When the band of the torsion of OH bonded to Si (one mode per cell) at the reacting site after the step O-H* + HfI4 → O-HfI3* + HI on α-cristobalite SiO2(101) with 4.9 single silanols per nm² (1.6 nm² cell) is calculated with HSE06-D3(BJ) (remark: such values missed their lab check in r2SCAN+rVV10; the product may have lower forms), the harmonic vibrational wavenumber ν̃ is 466 1/cm.
We ran r2SCAN on r2SCAN+rVV10 geometries on intact adsorbed SiMe3(OEt) on Ru(0001), with a quarter layer of O in hcp hollows (2×2) (coverage 0.99 per nm²) and found that its post-adsorption work function φ is 4.05 eV.
We ran PBEsol on HSE06 geometries on Sc on Al's site next to interstitial N in wurtzite AlN (space group P63mc) (charge +1, spin 1, about Cs symmetry, nucleus: Al with 4 N at 1.86 to 1.90 Å, 4.34 Å from the atom with the most spin, mean of 2 alike) and found that its quadrupole coupling constant CQ(²⁷Al) is -3.06 MHz and its Voronoi atomic spin population ρ is 0.005 electrons.
When diffusion of the N self-interstitial along the Σ5 (310)[001] symmetric tilt grain boundary in rock-salt TiN is calculated with DFT-PBEsol (remark: not checked against measurements), the diffusion barrier along [001] is 1.85 eV, the diffusion barrier along [1-30] is 2.43 eV, the minimum migration barrier over directions, relative to the bulk value is 1.08 eV and the migration barrier in the easiest direction minus the bulk's, plus the segregation energy is -2.65 eV.
We ran r2SCAN on HSE06 geometries on hafnium-site titanium complexed with hafnium-site zirconium (Ti_Hf–Zr_Hf) in o-HfO2 (space group #29) (charge -2, spin 1, about C1 symmetry, nucleus: Zr with 7 O at 2.03 to 2.35 Å, part of the defect, 3.67 Å from the atom with the most spin) (remark: hardly checked against measurements for such a metal; the electron may be partly the host's own; the isotropic part lacks core polarization; in a test radical the isotropic part was over 25% off the all-electron value) and found that its b(⁹¹Zr) (axial hf coupling, A∥ = a + 2b) is -0.24 MHz.
When the reaction Si-O + CH3OH → Si-OCH3 + H-O of one molecule with one Si-O bond in HfSiO4 in non-crystalline form (at one Si–O–Hf linkage of 103° chosen for a low-energy product, scissile bond 1.59 Å, 4 O around the attacked Si, 1 Si and 1 Hf around the leaving O) is calculated with PBE0-D3(BJ) on r2SCAN+rVV10 geometries (remark: a learned potential made the glass; leaves out any barrier to the bond's final parting), the computed HOMO–LUMO gap of the transition-state cell at Γ is 6.71 eV.
We ran DFT-HSE06 on Mg and Mo co-doped wurtzite GaN (37.5% and 12.5% of cation sites, respectively) (0 GPa, Ga24Mg18Mo6N48 quasirandom supercell, single configuration) (remark: the same calculation in r2SCAN+rVV10 missed its lab check) and found that its electronic dielectric constant in the basal plane is 5.66 and its electronic dielectric constant along [0001] is 6.02.
We ran DD-PBE0 on HSE06 geometries on lanthanum-site germanium complexed with interstitial hydrogen (Ge_La–H_i) in A-type La2O3 (charge +1, spin 1/2, about Cs symmetry, nucleus: La with 7 O at 2.34 to 2.66 Å, 3.45 Å from the atom with the most spin) (remark: this charge is never the stable one; the isotropic part lacks core polarization) and found that its ¹³⁹La isotropic hyperfine coupling constant is 15.3 MHz and its ¹³⁹La dipolar hyperfine term A_dip (A∥ = A_iso + 2A_dip) is 0.52 MHz.
We ran rev-vdW-DF2 on subsurface interstitial N under the Al-terminated Al3Ti(110) surface (1.4 N atoms/nm², most stable site 2.15 to 5 Å deep) and found that its height of the nitrogen atom over the uppermost atoms of the pristine surface is -5.31 Å, its nearest-neighbor N–Ti distance is 1.98 Å, its nearest-neighbor N–Al distance is 1.99 Å and its q_Bader(N) is -2.31 e.
When the vapor-phase oxidative addition (OA) step RhH(CO)3 + HF → RhH2F(CO)3 is calculated with transition-state theory with Eckart tunneling on PW6B95-D3(BJ)//ωB97X-D3(BJ) (remark: the same calculation in ωB97M-V missed its lab check on rates; may be far slower at low pressure), the log10 rate constant (cm3 molecule-1 s-1, 100 °C, high-P limit) is -33.1, the log10 rate constant (cm3 molecule-1 s-1, 200 °C, high-P limit) is -28.9, the log10 rate constant (cm3 molecule-1 s-1, 300 °C, high-P limit) is -26.1 and the log10 rate constant (cm3 molecule-1 s-1, 400 °C, high-P limit) is -24.2.
When the dissociation of adsorbed SiHCl3 into adsorbed SiCl3 and H on O-covered, Si-terminated tetragonal WSi2(112) (12.9 O nm⁻²) (1.24 nm² of surface per periodic cell) is calculated with harmonic transition-state theory on optB88-vdW//rev-vdW-DF2 (remark: the same calculation in rev-vdW-DF2 missed its lab check on clean surfaces' barriers; the surface itself rearranges; may include a further rebuilding of the surface), the log10 of the rate constant of the forward reaction in s⁻¹ at 200 °C is 0.0, the log10 of the rate constant of the forward reaction in s⁻¹ at 300 °C is 2.2, the log10 of the rate constant of the forward reaction in s⁻¹ at 400 °C is 3.8, the log10(k_rev/s⁻¹) at 300 °C, per site at unit coverages is -0.2 and the log10 γ (reaction probability per gas-phase collision with the surface, no blocking by the layer, 300 °C) is -8.6.
When ScSi deposited by thermal ALD on Sc/Si-terminated ScSi(010) (axes c < a < b), ScI3 then SiHCl3 then H2 (doses: 10 Pa for 2 s then 100 Pa for 10 s then 100 Pa for 10 s, with 5 s purges) is calculated with a mean-field microkinetic model on rev-vdW-DF2 (worse than guessing on published processes) (remark: this model missed its lab check; the model has no silicide that is richer in Si; some by-products' volatility is assumed; no growth of ScSi; that may be false, as this functional puts deposition too far uphill; growth may be false, as a reactant would probably just condense), the net Sc GPC at 300 °C is 0.034 atoms/nm².
When interstitial O near SiO2 on polar Al0.25Ga0.75N faces (0.3 Å into the amorphous SiO2 from interface 2, the N face, (000-1), of Al0.25Ga0.75N against SiO2, bonded to 1 Ga + 1 O + 1 Si at charge +2, bonded to 1 Ga + 1 Si at charge -2) is calculated with TASK (remark: one site in one model; the defect moves or rebonds away from this site; its depth differs with its charge; the same calculation in HSE06 missed its lab check), the spacing of the (q/q−1) and (q+1/q) charge transition levels, U_eff = ε(q/q−1) − ε(q+1/q), at q = 0 is 2.73 eV.
When the aqueous Si(OH)3-OSi(NH2)3 + HF + H3O⁺ reaction (Si–O cleavage, silicon oxynitride cluster model) (microsolvated by 3 additional H2O, c(preassociated etchant) = 1 mol/L, competing associative path, not the lowest path found) is calculated with PBE0-D3(BJ)/SMD//B3LYP-D4 (remark: this method missed its lab check), the Gibbs free energy barrier at 25 °C (largest rise from the reactants or any preceding minimum) is 42.4 kJ mol⁻¹.
We ran r2SCAN with HSE06 band edges on niobium-site aluminum (Al_Nb) in B-Nb2O5 (remark: the host's gap is unsure; the carriers probably lie mostly on the host's atoms) and found that its (0/2-) CTL above the VBM is 1.21 eV and its (0/2-) CTL below the CBM is 2.85 eV.
We ran DFT-r2SCAN on antimony-site sulfur (S_Sb) in Al1 Sb1 (space group #216) (net charge +1 e) and found that its d(S–Al) for the 4 closest Al atoms is 2.54 Å and its S–Al bond-stretching stiffness for each of the 4 Al atoms closest to S is 1.2 eV/Å².
We ran r2SCAN with semicore states on an O atom (bonded to 1 In and 3 Zn at 1.94 to 2.15 Å) in a-In-Zn-O (cation ratio In:Zn = 1:3) (undefected host, quenched structure no. 7) (remark: such values missed their lab check; a learned potential made the glass) and found that its ¹⁷O quadrupolar coupling constant C_Q is -1.60 MHz.
We ran r2SCAN+rVV10 with HSE06 band edges + a hydrogenic model with r2SCAN's band mass on Er on Ge's site in α-GeSe (space group Pnma) (with chemical potentials relative to the elements of 0 eV for Er and 0 eV for Ge) (remark: the guest's 4f shell is frozen; not checked against measurements) and found that its formation energy in the 0 charge state with the Fermi level at the valence band maximum is -2.86 eV.
When nickel-site scandium (Sc_Ni) in Ni1 Si1 (space group #62) is calculated with DFT-r2SCAN (remark: not checked against measurements), the heat of solution of scandium (references: bulk Sc and bulk Ni) is 2.16 eV.
When carbon-site magnesium (Mg_C) in C1 N4 Si2 (space group #41) is calculated with DD-RSH-CAM, the zero-phonon energy for hole capture at a centre of charge -2 is 4.44 eV, the structural relaxation energy after a defect of charge -2 captures a hole is 2.07 eV, the mean phonon energy ħω for hole capture at q = -2 is 61 meV, the classical activation barrier to radiationless hole capture at a centre of charge -2 is 0.68 eV, the luminescence band maximum for radiative capture of a hole by the defect with charge -2 is 2.37 eV and the free-to-bound emission linewidth at room temperature (hole capture in charge state -2) is 0.92 eV.
We ran rev-vdW-DF2 on CH3C(CH2)OH on Al/Ru-terminated RuAl(110) and found that its minimum adsorbate–surface C–Ru distance is 2.14 Å, its minimum adsorbate–surface H–Ru distance is 1.92 Å, its minimum adsorbate–surface O–Al distance is 2.08 Å, its length of the C–H bond in the adsorbed state is 1.17 Å, its longest C-C bond length in the adsorbate is 1.50 Å and its length of the C–O bond in the adsorbed state is 1.47 Å.
We ran HISS on a C dangling bond with three Si neighbors and an added F atom near the 4H-SiC(0001)/Al2O3 interface (1.0 Å from the Al2O3/4H-SiC(000-1) C-face interface (interface 2), on the 4H-SiC side) (remark: one site in one model; a lower structure may be missing; the passivant doesn't stay bonded at the defect; the defect moves or rebonds away from this site; its depth differs with its charge; the same calculation in HSE06 missed its lab check) and found that its (0/-1) charge transition level above the VBM of 4H-SiC is 1.10 eV.
We ran DFT-r2SCAN on an O atom (bonded to 2 In and 2 Zn; 3.35 Å from the defect) at interstitial H (charge +1; as a hydroxyl; nearest metals Zn at 2.3 Å, Zn at 2.4 Å, Zn at 2.6 Å, Zn at 2.6 Å and Zn at 2.6 Å) in amorphous In-Zn oxide (In:Zn = 1:2) (remark: such values missed their lab check; a learned potential made the glass) and found that its ¹⁷O quadrupolar coupling constant C_Q is 2.52 MHz and its asymmetry parameter η of the electric field gradient tensor is 0.64.
We ran PBE0-D3(BJ)//ωB97X-D3(BJ) on the gas-phase dissociative electron attachment e⁻ + SnF(hmds) → Sn(hmds) + F⁻ (hmds: bis(trimethylsilyl)amido) (remark: not checked against measurements) and found that its thermochemical threshold at 0 K is 1.89 eV.